Simulation summary

Within optB88-vdW//rev-vdW-DF2, cyclo[C(CC)CHCHCHCHCH]* → cyclo[C(CC)CCHCHCHCH]* + H* on Mo(111) (remark: the same calculation in rev-vdW-DF2 missed its lab check) is found to have an activation energy from the adsorbed reactant of 0.72 eV.
Within rev-vdW-DF2, the decomposition of surface-bound HCOO to surface-bound HCO and oxygen adatom on Ru(10-11) (remark: this method missed its lab check) is found to have an activation energy from the adsorbed reactant of 0.76 eV.
the reaction CF3CO* → CF3* + CO* on Rh(111) precovered with 6.0 O per nm² (1.01 nm² cell) was studied in rev-vdW-DF2 (remark: this method missed its lab check on clean surfaces' barriers; the layer rearranges into a higher form than its reference, and a lower one may exist), where its activation energy from the adsorbed reactant equals 1.64 eV, its reverse barrier height, E<sub>b</sub>,rev, from products at infinite separation on the surface equals 2.52 eV and its difference in gas-referenced transition-state energy between the covered and clean surfaces (covered − clean) equals 0.59 eV.
Within rev-vdW-DF2, the decomposition of surface-bound CH<sub>3</sub>CH<sub>2</sub>I to surface-bound CH<sub>2</sub>CH<sub>2</sub>I and hydrogen adatom on Ir(111) (remark: this method missed its lab check; further bonds break past the saddle) is found to have an activation energy from the adsorbed reactant of 0.22 eV and an apparent activation energy relative to the gas-phase reactant of -0.96 eV.
Within r2SCAN+rVV10//rev-vdW-DF2, the dissociation of Mo(NH<sub>3</sub>)(CO)<sub>5</sub>* into Mo(NH<sub>3</sub>)(CO)<sub>4</sub>* and CO* on Mo/N-terminated β-Mo<sub>2</sub>N(001) (remark: the same calculation in rev-vdW-DF2 missed its lab check; an earlier saddle may be higher; the saddle is mainly another motion than the bond's breaking) is found to have an activation energy from the adsorbed reactant of 0.57 eV.
the reaction CH3C(CH)O* → CH3C(C)O* + H* on Cu(111) was studied in optB88-vdW//rev-vdW-DF2 (remark: the same calculation in rev-vdW-DF2 missed its lab check), where its activation energy from the adsorbed reactant equals 1.50 eV.
the reaction H2* → 2 H* on Ni/Si-terminated NiSi(111) precovered with 2.6 Si per nm² (1.16 nm² cell) was studied in r2SCAN+rVV10//rev-vdW-DF2 (remark: the same calculation in rev-vdW-DF2 missed its lab check on clean surfaces' barriers), where its activation energy from the adsorbed reactant equals 0.44 eV, its reverse barrier height, E<sub>b</sub>,rev, from products at infinite separation on the surface equals 1.27 eV and its apparent activation energy relative to the gas-phase reactant equals 0.39 eV.
Within optB88-vdW//rev-vdW-DF2, bond scission in adsorbed SiCl<sub>2</sub>F<sub>2</sub> yielding SiCl<sub>2</sub>F* + F* on the Si/Ti-terminated (131) plane of the C54 polymorph of TiSi<sub>2</sub> (Miller indices for a < b < c) (remark: the same calculation in rev-vdW-DF2 missed its lab check; DFT didn't follow the whole path) is found to have an activation energy from the adsorbed reactant of 0.30 eV and an apparent activation energy relative to the gas-phase reactant of -0.47 eV.